crystal; space group; case; theory; remark; result
CaC₂-I(110) surface; I4/mmm, no. 139; 8.1 Å thick film; GGA-PBEsol; -; electron affinity 3.6 eV
MgZnO₂(010) surface; Cm, no. 8; 6.6 Å thick film; LDA; -; electron affinity 3.5 eV
HgSiN₂; R3m, no. 160; Ge_Si defect, sublattice concentration 1/7; SCAN; doubtful: the average over energy may be far from the value at the Fermi level itself, and can even change the other way; density of states within about 0.4 eV of the Fermi level 0.085 states/eV per atom
δ-Ni2Al3; P-3m1; (0001) surface, 4.9 Å film; LDA; -; work function 4.4 eV
Al₄PAsSb₂; P1, no. 1; Vac_Sb⁰ defect (site 2 of 2), supercell size: 32 atoms; WC; doubtful; "net spin moment of the cell 0.210 μB; largest spin moment on one atom 0.052 μB"
MoN(101̄0) surface; P6₃/mmc, no. 194; 4.9 Å thick film; r²SCAN+D3(BJ)-ATM; -; density of states within about 0.2 eV of the Fermi level 0.447 states/eV per atom
Ba₂ZrMnO₆; P4/mmm, no. 123; -; r²SCAN; not the ground state; net magnetic moment 0.3 μB per atom
InGaNAs; P3m1; -; GGA-PBEsol; -; lowest optical phonon at the zone centre (negative if imaginary) 67.47 cm⁻¹
Al₂Cu; P2/m, no. 10; Zn_Al defect (next to 8 Al and 4 Cu), sublattice concentration 1/24; LAK; -; density of states within about 0.4 eV of the Fermi level 0.297 states/eV per atom
MnCoF₄; -; (100)-oriented slab, ~10 Å thick ({110} of the parent tetragonal lattice); GGA-PBEsol; not the ground state; net magnetic moment 1.3 μB per atom
Ruddlesden–Popper Sr₃Ir₂O₇; Ccce, no. 68; Vac_Ir⁰ defect, supercell size: 48 atoms; GGA-PBEsol; doubtful; density of states within about 0.4 eV of the Fermi level 0.599 states/eV per atom
CaBi₂(001) surface; Cmcm, no. 63; 11.3 Å thick film; GGA-PBEsol; -; work function 3.8 eV